Calculated properties

Compound & Symmetry & Case & Functional & Density of states within about 0.2 eV of the Fermi level [states/eV per atom] \\
\hline
(10$\bar{1}$0)-oriented Ti$_2$Ru$_3$Ga surface & P$\bar{3}$m1 & t$_{film}$ = 11.1 Å & r²SCAN+SOC & 0.433 \\